Calculated properties

According to DD-PBE0, interstitial O in amorphous In-Ga-Zn oxide (In:Ga:Zn = 3:2:1) (at a site where it rests at charge 0 as a peroxide ion, with O bonded to Ga at 1.93 Å, In at 2.28 Å, and O bonded to In at 2.25 Å, Fermi level at the conduction band minimum, against ½O2) (remark: a learned potential made the glass; not checked against measurements, and a related check on crystals missed; one site in one model) has a formation energy in charge state -2 of -1.55 eV.

According to HISS, a substitutional chlorine impurity (Cl_O) in amorphous InGaZnO4 prepared by melt quenching at 3 K/ps (where the host O had bonds of 1.84 Å to Ga and 2.06 and 2.12 Å to In, Fermi level at the bottom of the conduction band, with respect to 1/2 Cl2 and 1/2 O2) (remark: a learned potential made the glass; not checked against measurements; one site in one model) has a formation energy in charge state +1 of 2.81 eV.

At the HISS level, interstitial H near the a-HfO2/a-InGaZnO4 interface (amorphous InGaZnO4 layer, 1.0 Å away from interface 2, bonded to 1 oxygen when the charge is +1, and to 1 hafnium and 1 indium when it is -1, Fermi level at the top of the valence band of amorphous InGaZnO4, with respect to H2 molecules) (remark: one site in one model; not checked against measurements) shows a defect formation energy in charge state +1 of -4.28 eV.

According to r2SCAN+rVV10//rev-vdW-DF2, CH2C(CH2)NH adsorption on Ni-terminated δ-Ni2Si(100), axes ordered b < a < c (remark: the same calculation in rev-vdW-DF2 missed its lab check) has a formation energy w.r.t. CH4(g) + NH3(g) + H2(g) of 2.91 eV.

At the optB88-vdW//rev-vdW-DF2 level, the Rh(CH2CHCH2)2 adsorbate on Rh(111) (remark: the same calculation in rev-vdW-DF2 missed its lab check) shows an E_form (ref. Rh(s), CH4(g), H2(g)) of 4.87 eV.

At the RPBE//rev-vdW-DF2 level, CH2CH/ε-TaN(10-11) (N-terminated surface) (remark: the same calculation in rev-vdW-DF2 missed its lab check) shows a formation energy w.r.t. CH4(g) + H2(g) of 1.76 eV.

According to DD-PBE0, a N2_i molecule in a-In-Ga-Zn-O at an In:Ga:Zn atomic ratio of 3:1:2 (avg. of sites next to voids, E_C − E_F = 0, ref. N2(g)) (remark: a learned potential made the glass; not checked against measurements; without dispersion) has a formation energy in charge state 0 of 1.39 eV.

At the optB88-vdW//rev-vdW-DF2 level, Mo(cyclo[CCHCHCHCH]) adsorbed on Mo/N-terminated β-Mo2N(001) (remark: the same calculation in rev-vdW-DF2 missed its lab check) shows an E_form (ref. Mo(s), CH4(g), H2(g)) of 5.55 eV.

At the DFT (r2SCAN) level, the Cl-for-O substitution in amorphous Ga-Zn oxide with 5 Ga to every 1 Zn (O site originally coordinated by three Ga at 1.87, 1.93 and 1.95 Å, Fermi level at the CBM, relative to ½Cl2 and ½O2) (remark: a learned potential made the glass; not checked against measurements; one site in one model; includes a lasting rearrangement of the glass) shows a formation energy in charge state +1 of 2.90 eV and a formation energy in charge state -1 of 3.40 eV.

At the RPBE//rev-vdW-DF2 level, cyclo[C(CH2CH3)(Si)CHCHCHCH] adsorbate on the Si-terminated IrSi(011) facet (axes b < a < c) (remark: the same calculation in rev-vdW-DF2 missed its lab check) shows a formation energy w.r.t. CH4(g) + SiH4(g) + H2(g) of 7.50 eV.

According to rev-vdW-DF2, [CH3][N]1[Si]2[N]([CH3])[C]12[CH3] adsorbed on Co(0001) (remark: this method missed its lab check) has an energy of formation from CH4(g), NH3(g), SiH4(g) and H2(g) of 2.26 eV.

According to hybrid DFT (HSE06), the N-for-O substitution in amorphous In-Zn oxide with 2 In to every 1 Zn (relative to half a molecule each of N2 and O2, electron chemical potential at the CBM, O site with original nearest neighbours Zn at 2.07, 2.10 Å and In at 2.17, 2.32 Å) (remark: a learned potential made the glass; not checked against measurements, and a related check on crystals missed; a single hole may be bound too weakly; one site in one model) has a formation energy in charge state 0 of 4.73 eV.

At the DD-PBE0 level, N on O's site in amorphous In-Zn oxide (In:Zn = 1:1) (mean over sites, Fermi level at the conduction band minimum, against ½N2 and ½O2) (remark: a learned potential made the glass; not checked against measurements, and a related check on crystals missed; a single hole may be bound too weakly) shows a formation energy in charge state 0 of 4.71 eV.

At the HISS level, interstitial H near the a-HfO2/a-InGa3Zn2O8 interface (amorphous InGa3Zn2O8 layer, 1.4 Å away from interface 1, bonded to 1 oxygen when the charge is +1, and to 1 indium and 1 zinc when it is -1, Fermi level at the top of the valence band of amorphous InGa3Zn2O8, with respect to H2 molecules) (remark: one site in one model; includes a wider rearrangement of the stack; not checked against measurements) shows a defect formation energy in charge state -1 of 4.52 eV.

At the optB88-vdW//rev-vdW-DF2 level, CHNH adsorbed on Sc/Si-terminated ScSi(010) (axes c < a < b) (remark: the same calculation in rev-vdW-DF2 missed its lab check) shows a formation energy w.r.t. CH4(g) + NH3(g) + H2(g) of 0.93 eV.

According to r2SCAN+rVV10//rev-vdW-DF2, Co(CO)(NO) adsorbed on the Al/Co termination of CoAl(110) (remark: the same calculation in rev-vdW-DF2 missed its lab check; the energy of spin polarization is rev-vdW-DF2's; the slab's lower magnetic state isn't used) has a formation energy E_f with respect to solid cobalt and gaseous CH4, H2O, NH3 and H2 of 3.67 eV.

According to rev-vdW-DF2, CO-precovered Ru(0001) (9.8 CO per nm²) with adsorbed HCO (in-plane cell area 1.02 nm²) (remark: this method missed its lab check on clean surfaces) has a formation energy w.r.t. CH4(g) + H2O(g) + H2(g) of 1.31 eV.

At the RPBE//rev-vdW-DF2 level, NiCp adsorbed on Al/Ni-terminated NiAl(110) precovered with 3.7 I per nm² (in-plane cell area 1.64 nm²) (remark: the same calculation in rev-vdW-DF2 missed its lab check on clean surfaces) shows an E_form (ref. Ni(s), CH4(g), H2(g)) of 6.18 eV.

According to optB88-vdW//rev-vdW-DF2, the SiH(CH3)2 adsorbate on Mo(110) (remark: the same calculation in rev-vdW-DF2 missed its lab check) has a formation energy w.r.t. CH4(g) + SiH4(g) + H2(g) of -1.15 eV.

According to hybrid DFT (HSE06), the N-for-O substitution in amorphous In-Ga oxide with 1 In to every 2 Ga (where the host O had bonds of 1.78 Å to Ga and 2.05 and 2.12 Å to In, Fermi level at the bottom of the conduction band, with respect to 1/2 N2 and 1/2 O2) (remark: a learned potential made the glass; not checked against measurements, and a related check on crystals missed; a single hole may be bound too weakly; one site in one model) has a formation energy in charge state 0 of 4.68 eV.

At the r2SCAN+rVV10//rev-vdW-DF2 level, COOH adsorbed on Si-terminated PtSi(011) (axes b < a < c) (remark: the same calculation in rev-vdW-DF2 missed its lab check) shows a formation energy w.r.t. H2O(g) + CH4(g) + H2(g) of 1.54 eV.

At the rev-vdW-DF2 level, the W(CO)4 adsorbate on W(110) (remark: this method missed its lab check) shows a ΔE_f [W(s), CH4(g), H2O(g), H2(g) reference] of 3.88 eV.

According to rev-vdW-DF2, adsorbed CHCHC on Si-terminated TaSi2(10-12) (remark: this method missed its lab check; the surface itself rearranges) has a formation energy w.r.t. CH4(g) + H2(g) of 2.58 eV.

At the r2SCAN+rVV10//rev-vdW-DF2 level, adsorbed (CH3)3CNH on Al-terminated Al3Ta(110) (remark: the same calculation in rev-vdW-DF2 missed its lab check) shows a formation energy w.r.t. CH4(g) + NH3(g) + H2(g) of 1.57 eV.

According to hybrid DFT (HSE06), oxygen vacancy near the interface of germanium (001) with GeO2 (2.5 Å into the a-GeO2 layer from interface 2, bonded to 2 Ge, E_F at E_V(Ge), reference: O2 molecules) (remark: one site in one model; not checked against measurements) has a defect formation energy in charge state +2 of 5.07 eV, a defect formation energy in charge state 0 of 3.54 eV and a defect formation energy in charge state -1 of 4.73 eV.

At the HSE06 (relaxed in HSE06) level, interstitial F in amorphous In-Ga-Zn-O with an In:Ga:Zn atomic ratio of 4:1:1 (site where it relaxes to a fluoride ion in the -1 charge state, F coordinated to two Zn (2.01, 2.15 Å) and one In (2.26 Å), Fermi level at the CBM, referenced to ½F2) (remark: a learned potential made the glass; not checked against measurements; one site in one model) shows a formation energy in charge state -1 of -3.10 eV.

According to HISS, interstitial H near the a-HfO2/a-Al2O3 interface (depth of 4.5 Å in amorphous HfO2 from interface 2, 1 O neighbor(s) in charge state +1, 2 Hf neighbor(s) in charge state -1, E_F = E_VBM of a-HfO2, referenced to molecular H2) (remark: one site in one model; not checked against measurements) has a defect formation energy in charge state +1 of -3.57 eV.

At the HISS level, interstitial H near the a-HfO2/a-SiO2 interface (d = 2.1 Å into a-SiO2 from interface 1, configuration 1 O at q = +1 and 1 Hf + 1 Si at q = -1, E_F − E_V(a-HfO2) = 0, H2-molecule chemical potential) (remark: one site in one model; not converged with the cell's size; its depth differs with its charge; not checked against measurements) shows a defect formation energy in charge state -1 of 4.99 eV.

According to rev-vdW-DF2, Hf(N(CH3)2)3 adspecies on the (100) surface of Hf/N-terminated HfN (remark: this method missed its lab check; the program warned about an electronic state) has a ΔE_f [Hf(s), CH4(g), NH3(g), H2(g) reference] of 1.80 eV.

According to r2SCAN+rVV10//rev-vdW-DF2, the SiH2 adsorbate on Ir(111) (remark: the same calculation in rev-vdW-DF2 missed its lab check) has a formation energy w.r.t. SiH4(g) + H2(g) of -1.90 eV.

At the hybrid DFT (HSE06) level, interstitial F in amorphous In-Ga-Zn-O with an In:Ga:Zn atomic ratio of 2:3:1 (site where it relaxes to a fluoride ion in the -1 charge state, F coordinated to Ga (1.88 Å) and Zn (1.97 Å), Fermi level at the CBM, relative to ½F2) (remark: a learned potential made the glass; not checked against measurements; one site in one model; includes a lasting rearrangement of the glass) shows a formation energy in charge state -1 of -2.50 eV.

At the hybrid DFT (HSE06) level, oxygen vacancy near the a-SiO2/a-InGaZnO4 interface (mixed Ga/In/Zn coordination (2/1/1), 5.4 Å inside a-InGaZnO4 from interface 1, E_F at the top of the a-InGaZnO4 valence band, μ set by molecular O2) (remark: one site in one model; not converged with the cell's size; a lower structure may be missing; not checked against measurements) shows a defect formation energy in charge state +2 of -2.22 eV.